Computed values

When an In atom (bonded to 5 O; 3.51 Å from the defect) at an O vacancy holding two H (charge +2; as one H on metal and a hydroxyl; the missing O was bonded to 1 In, 1 Ga and 2 Zn; nearest metals Ga at 1.9 Å, Zn at 2.1 Å, Zn at 2.5 Å, In at 2.6 Å and Ga at 3.5 Å) in InGaZnO<sub>4</sub> (amorphous, quench rate = 3 K/ps) is calculated with DFT (r2SCAN) (remark: not checked against measurements; a learned potential made the glass; includes a lasting rearrangement of the glass; without the cell's charged background, about 0.2 eV higher per unit of positive charge; with the core hole its sign may differ), the initial-state In 1s core-level binding energy shift relative to the In average in the defect-free film is 0.07 eV and the change in the atom's initial-state In 1s binding energy on introducing the defect is 0.20 eV. When one NH3 molecule in F-doped silicon oxide (SiOF) with 7 at.% F (amorphous Si<sub>36</sub>F<sub>8</sub>O<sub>68</sub> model) (diffusion bottleneck in a single cell, its center 2.37 Å from the closest atom of the guest-free glass, closest contact d(H–F) = 1.89 Å) is calculated with r2SCAN+rVV10 (remark: not checked against measurements; the glass is a bond-switching model), the overall permeation barrier along the optimal minimum-energy path (MEP) through the glass, referenced to the isolated gas species is -0.04 eV, the diffusion barrier (highest point on the lowest-barrier path through the glass, relative to the lowest-energy site) is 0.63 eV and the ΔE<sub>ZPE</sub> for the barrier to permeation is 0.10 eV. When an ordered monolayer of the amine C8H19N (R-NH2 → RNH2*, R = octyl) on Co(0001) (clean surface) (packing density 5.44 molecules/nm², 2 per supercell) is calculated with rev-vdW-DF2 (remark: this kind of calculation missed its lab check), the film thickness from the topmost atom of the uncoated substrate to the topmost atom of the monolayer, ignoring hydrogen is 11.8 Å. We ran HSE06 on r2SCAN geometries on an O atom (bonded to 1 Ga and 3 Zn; 3.64 Å from the defect) at interstitial H (charge -1; as H on metal; nearest metals Zn at 1.7 Å, Zn at 2.0 Å, Zn at 2.2 Å, Zn at 3.0 Å and Ga at 3.2 Å) in amorphous gallium zinc oxide with an atomic Ga:Zn ratio of 1:5 (remark: such values missed their lab check; a learned potential made the glass; usually not the lowest form at this charge) and found that its ¹⁷O C_Q is 2.99 MHz. When Ir [Fm-3m] (stretched along [100], otherwise unconstrained) is calculated with DFT (r2SCAN) (remark: past the first instability in r2SCAN), the strain energy at 12.5% tensile strain is 275.4 meV atom⁻¹, the strain energy at 15% tensile strain is 372.3 meV atom⁻¹, the strain energy at 17.5% tensile strain is 474.0 meV atom⁻¹, the strain energy at 20% tensile strain is 577.8 meV atom⁻¹, the strain energy at 22.5% tensile strain is 681.9 meV atom⁻¹ and the strain energy at 25% tensile strain is 785.1 meV atom⁻¹. When the dissociation of gaseous TiCl(NH<sub>3</sub>) into TiCl and NH<sub>3</sub> is calculated with CCSD(T)//ωB97X-D3(BJ) (remark: not checked against measurements; a ground state's spin is unsure), the bond dissociation energy at 0 K is 1.08 eV. We ran LAK + Landauer transport on Ti at the Σ3 (110) twist grain boundary in bcc Mo (substituting for Mo, 2.37 solute atoms per nm²) (remark: the same calculation in r2SCAN missed its lab check on pure metals' clean boundaries; the solute hardly binds there; the solute's site lies off the boundary plane; may not be converged) and found that its additional specific resistance due to the solute is 0.099 fΩ m², its RA is 0.891 fΩ m², its mean electron reflection probability is 49.8 % and its conductance per area from the Landauer formula is 0.5586 ×10¹⁵ S/m². When the adsorbed product of the step N-H* + Ir(acac)3 → N-Ir(acac)2* + Hacac on β-Si<sub>3</sub>N<sub>4</sub> (0001) with surface densities of 6.0 nm⁻² for NH<sub>2</sub> and 6.0 nm⁻² for NH (surface coverage 0.67 nm⁻²) is calculated with r2SCAN on r2SCAN+rVV10 geometries (remark: the product may have lower forms), the adsorption-induced vacuum level shift ΔE<sub>vac</sub> (relative to the surface without adsorbate) is -0.35 eV. When a Si atom (in C3H9Si; bonded to 3 C, and to 3 Ru of the surface) of reacted SiHMe3 (split into C3H9Si (on Ru) and H (on Ru)) on bare Ru(0001) (coverage 0.99 per nm²) is calculated with r2SCAN on r2SCAN+rVV10 geometries (remark: other products may be lower), the Bader atomic charge q(Si) in the electronic ground state is 2.13 e, the final-state Bader charge of Si, including the core-hole charge is 1.15 e and the adsorbate Bader electron gain in the core-hole state (overstates charge transfer) is 1.02. When Al<sub>Hf</sub>–H<sub>i</sub> in baddeleyite-type HfO<sub>2</sub> (charge -1, spin 1/2, about C1 symmetry, nucleus: Hf with 7 O at 2.05 to 2.36 Å and 1 H at 2.56 Å, with the most spin) is calculated with hybrid DFT (HSE06) (remark: hardly checked against measurements for such a metal; this charge is never the stable one; the orbital term is left out, and may be large; the isotropic part lacks core polarization), the isotropic component of the ¹⁷⁷Hf hyperfine tensor is -17.5 MHz and the ¹⁷⁷Hf dipolar HFC A<sub>dip</sub> (A∥ = A<sub>iso</sub> + 2A_dip) is 6.77 MHz. We ran RPBE on rescaled PBEsol geometries on an unsupported (110) film with a thickness of 1.2 nm, made of Al1 Co1 [Pm-3m] (6-atomic-layer slab, ordered O adsorption on the top side at a coverage of 8.9 × 10¹⁴ atoms/cm², conduction along [001] at 300 K) (remark: not checked against measurements) and found that its ballistic conductance per unit width at E − E<sub>F</sub> = -0.2 eV is 10.6 G₀/nm, its ballistic conductance per unit width at E − E<sub>F</sub> = -0.1 eV is 10.9 G₀/nm, its ballistic conductance per unit width at E − E<sub>F</sub> = +0.1 eV is 10.0 G₀/nm and its ballistic conductance per unit width at E − E<sub>F</sub> = +0.2 eV is 9.21 G₀/nm. We ran one-shot HSE06 on r2SCAN+rVV10 orbitals and geometries on a free-standing α-Ga<sub>2</sub>O<sub>3</sub>(11-20) slab (corundum, R-3c) with 6 cation layers (top and bottom surfaces each with 2 HF added per 39 Å², Miller indices of the 5.0 × 5.0 × 13.4 Å cell) (remark: not checked against measurements; sensitive to the arrangement of H; the k-mesh can miss a band edge) and found that its average ionization potential of the two surfaces is 8.89 eV, its electron affinity averaged over both surfaces is 4.22 eV and its calculated band gap (counting any surface states) is 4.67 eV. When B in place of one Si atom 4.6 Å below the Si/Ti-terminated C54-TiSi2(131) surface (axes a < b < c) is calculated with rev-vdW-DF2 (remark: this method missed its lab check on pure metals), the B-on-Si defect formation energy E<sub>f</sub> (chemical potentials: gas-phase BH<sub>3</sub> − 3/2 H<sub>2</sub> for B, elemental solid for Si) is 0.59 eV. When the H<sub>i</sub> defect in 3C-SiC [F-43m] (3C polytype, charge 0, spin 1/2, about Cs symmetry, nucleus: Si with 4 C at 1.87 to 1.90 Å, 2.71 Å from the atom with the most spin, mean of 3 alike) is calculated with hybrid DFT (HSE06) (remark: this charge is never the stable one; the cell is far too small for this state), the integrated spin magnetization in the atom's Voronoi volume is 0.024 electrons, the s-projected spin magnetization within the atom's PAW sphere is 0.001 electrons, the site-projected net spin of p character (PAW sphere) is 0.001 electrons and the N<sub>d</sub>↑ − N<sub>d</sub>↓ in the atom's PAW sphere is 0.006 electrons. We ran PBE0-D3(BJ)//ωB97X-D3(BJ) on the gas-phase dissociation PMe2(NCO) → PMe(NCO) + CH3 (remark: not checked against measurements) and found that its bond dissociation energy at 0 K is 2.93 eV. We ran PBEsol ΔSCF on r2SCAN+rVV10 geometries on a C atom (in C2H6Al; bonded to 3 H and Al; C-Al 1.99 Å) of the adsorbed product of the step O-SiMe3* + Al2Me6 → O-Al2Me5* + SiMe4 (earlier: SiMe3(NMe2) binds at O-H and loses NMe2 as HNMe2) on (0001)-oriented α-Al<sub>2</sub>O<sub>3</sub> with its surface hydroxylated to 15.3 bridging OH per nm² (surface coverage 0.73 nm⁻²) (remark: its lab check passed, but had no case like this; the product may have lower forms) and found that its C 1s XPS peak position on a binding-energy scale zeroed at the adsorbate-free surface's vacuum level and calibrated with one measured line is 287.79 eV. When polar orthorhombic (Pca21) Hf0.5Zr0.5O2 with uncompensated vacancies on 1.56% of the O sites ((111) film at -2% biaxial strain, one quasi-random Hf16Zr16O63 cell, single domain, axis 1 the long one and 3 along the polarization as counted from fluorite) is calculated with r2SCAN+rVV10, the clamped-ion piezoelectric constant e33 is 0.64 C/m2, the ionic contribution to the piezoelectric coefficient e33 is -2.82 C/m2 and the clamped-ion component C33 of the elastic tensor is 450 GPa. We ran r2SCAN+rVV10 on an NbOI2-type monolayer of NbOCl2 (at +4% biaxial strain, relaxed from a polar start) (remark: this method missed its lab check) and found that its polar displacement of the metals along the metal-oxygen chain axis is 0.235 Å. We ran PBEsol on HSE06 geometries on As on Si's site next to As on Si's site in α-quartz SiO2 [P3221] (charge +1, spin 1/2, about C1 symmetry, nucleus: Si with 4 O at 1.61 to 1.64 Å, 3.19 Å from the atom with the most spin) (remark: this charge is never the stable one) and found that its integrated spin magnetization in the atom's Voronoi volume is 0.009 electrons. We ran rev-vdW-DF2 on SiH<sub>2</sub>I<sub>2</sub>* dissociation to SiH<sub>2</sub>I* + I* on the CoSi(100) surface exposing both Co and Si (remark: this method missed its lab check; an adsorbate has partly split; it probably has a faster way to split) and found that its E<sub>a</sub> from the adsorbed reactant is 0.10 eV. When C at the S position paired with a vacancy of S across the layer in a free-standing 2H-MoS<sub>2</sub> monolayer is calculated with rev-vdW-DF2 (remark: such values missed their lab check), the donor level (+/0) above E<sub>v</sub> is -0.27 eV, the donor level (+/0) below E<sub>c</sub> is 2.00 eV, the Fermi-level position of the +1/0 charge-state transition, with the vacuum level as zero is -6.43 eV, the acceptor level (0/−) above E<sub>v</sub> is 1.57 eV, the acceptor level (0/−) below E<sub>c</sub> is 0.16 eV and the Fermi-level position of the 0/-1 charge-state transition, with the vacuum level as zero is -4.59 eV. When the Vac<sub>Ti</sub> defect in anatase TiO<sub>2</sub> (charge -3, spin 1/2, about C2v symmetry, nucleus: O with 3 Ti at 1.94 to 1.99 Å, 2.66 Å from the atom with the most spin, mean of 4 alike) is calculated with DD-PBE0 on HSE06 geometries (remark: this charge is never the stable one), the ¹⁷O Fermi contact term is -10.2 MHz, the ¹⁷O dipolar hyperfine coupling T (A∥ = a<sub>iso</sub> + 2T) is -8.31 MHz, the ¹⁷O quadrupole coupling constant is -1.18 MHz and the integrated spin magnetization in the atom's Voronoi volume is 0.049 electrons. We ran LAK on r2SCAN geometries on an In atom (bonded to 5 O at 2.09 to 2.20 Å) in amorphous In-Ga-Zn-O (In:Ga:Zn = 2:1:1) (pristine structure from quench run 5) (remark: such values missed their lab check, which had only other elements; a learned potential made the glass) and found that its indium-115 quadrupolar coupling C_Q is 155 MHz. When the Vac<sub>N</sub> defect in sinoite (Si<sub>2</sub>N<sub>2</sub>O) (total spin moment of 0 μB in the +1 charge state and 1 μB in the 0 charge state) is calculated with DD-r2SCAN (remark: the same atoms are lower as another defect; such values missed their lab check), the 0 K emission peak width (FWHM) for capture of a CBM electron by the +1 charge state is 0.58 eV and the PL FWHM (0 K, hole capture, initial charge 0) is 0.60 eV. When CH<sub>3</sub>* on Pt(111) is calculated with detailed balance with unit sticking on rev-vdW-DF2 (remark: this method missed its lab check on binding energies), the log10 of the desorption rate constant in s⁻¹ at 200 °C is -7.2, the log10 of the desorption rate constant in s⁻¹ at 300 °C is -3.2 and the log10 of the desorption rate constant in s⁻¹ at 400 °C is -0.5. We ran DFT (LDA) on Mo-doped polar orthorhombic (Pca2_1) HfO<sub>2</sub> with Mo on 12.5% of the cation sites and compensating vacancies on 6.25% of the cation sites (cell and ions relaxed to zero stress, single Hf<sub>26</sub>Mo<sub>4</sub>O<sub>64</sub> SQS cell, single-domain state, 1 along the long axis, 3 along P measured from the fluorite phase) (remark: not checked against measurements; functionals disagree widely) and found that its effective thin-film piezoelectric constant d33,f, clamped in plane, along c is -5.26 pm/V. When the gas-phase reaction ZrCpCl3 → ZrCpCl2 + Cl is calculated with RPBE//PBE0-D3(BJ) (remark: not checked against measurements), the reaction enthalpy at 298 K is 428.8 kJ/mol. When the elementary step SiI<sub>3</sub>N(C(CH<sub>3</sub>)(NCH<sub>3</sub>))(CH<sub>3</sub>)* → SiI<sub>3</sub>* + Me-amd* over Ni-terminated δ-Ni<sub>2</sub>Si(100) in the b < a < c setting (Me-amd: N,N'-dimethylacetamidinate) is calculated with r2SCAN+rVV10//rev-vdW-DF2 (remark: not checked against measurements; a lower, chelated state may have been missed), the reaction energy with each species adsorbed separately is -1.92 eV. We ran ωB97M-V/C-PCM//B3LYP-D4 on HF attack on an In(OH)<sub>2</sub>(H<sub>2</sub>O)-PH<sub>2</sub> cluster representing InP with In–P bond rupture in aqueous medium (no further explicit waters, etchant at 1 mol/L, a path on which the metal first binds the new group) (remark: this method missed its lab check; includes the metal's uptake of water; the metal may hold too few waters) and found that its relative Gibbs energy of the post-reaction complex (25 °C, separated reactants as zero) is 6.7 kJ/mol. When the elementary step MoO<sub>2</sub>Cl<sub>2</sub>* + SiCl<sub>3</sub>* → MoO<sub>2</sub>Cl* + SiCl<sub>4</sub>* on Si-terminated tetragonal MoSi<sub>2</sub>(112) is calculated with harmonic transition-state theory on optB88-vdW//rev-vdW-DF2 (remark: the same calculation in rev-vdW-DF2 missed its lab check on barriers; further bonds break past the saddle), the log10 k<sub>fwd</sub> (s⁻¹ per site, unit coverages) at 200 °C is -4.9, the log10 k<sub>fwd</sub> (s⁻¹ per site, unit coverages) at 300 °C is -1.9 and the log10 k<sub>fwd</sub> (s⁻¹ per site, unit coverages) at 400 °C is 0.2. We ran hybrid DFT (HSE06) on Cl_O in amorphous In-Ga-Zn-O (In:Ga:Zn = 1:2:1) (mean across sites, E<sub>F</sub> at CBM, reservoirs ½Cl<sub>2</sub> and ½O<sub>2</sub>) (remark: a learned potential made the glass; not checked against measurements) and found that its formation energy at charge +1 is 1.68 eV. We ran DFT (r2SCAN) on an O atom (bonded to 1 In and 2 Ga at 1.90 to 2.07 Å) in amorphous In-Ga-Zn-O (In:Ga:Zn = 1:3:2) (pristine structure from quench run 7) (remark: such values missed their lab check; a learned potential made the glass) and found that its ¹⁷O C_Q is 4.84 MHz and its EFG asymmetry parameter η is 0.26.